| compound | space group | method | remark | alloy formation enthalpy from the P4/mmm parent compounds RbKNb2O6 and CsKNb2O6 [meV/atom] |
|---|---|---|---|---|
| CsRbK2Nb4O12 | I4/mmm | DFT-PBEsol | doubtful: the cell and its end members may not have kept one structure | 0.715 |